formula & symmetry & case & functional & result & experiment \\
\hline
orthorhombic tin(II) bromide & Pnma, #62 & - & DD-r²SCANH & calculated bandgap 3.60 eV & band gap = 3.4 eV \\
monoclinic Pd2TeSeO6 & Cm, #8 & uniaxially strained by +2% along [010] & rVV10 & first-shell Se bond distance (max.) 1.876 angstrom; average transverse strain -0.416 % & - \\
gamma-selenium dioxide & - & under biaxial strain of -3% in the (001) plane, other dimensions fixed & HSE06+D3(BJ) & calculated smallest valence-to-conduction band gap at the same k-point 5.428 eV & - \\
MnFePt2Ni4 & Pmm2 & +1.6% biaxial strain in the (001) plane & BEEF-vdW & average DOS within approximately ±0.2 eV of the Fermi level 0.740 states/eV per atom; spin polarization near E_F -34.52 %; maximum local spin moment 3.469 Bohr magnetons & - \\